DFT results

formula, symmetry, method, remark, ΔHf [eV/atom]
Nb₅TaSi₄, "P4/m, No. 83", optB88-vdW, -, -0.56
ZnHg₂CdS₄, "Cm, No. 8", GGA-PBEsol, -, -0.45
MoNa₂OBr₅, "I4mm, No. 107", DFT-LDA, not the ground state; doubtful: it includes the strain energy of another functional's geometry, -1.48
VSbO₅, "P4/nmm, No. 129", vdW-DF2, -, -1.74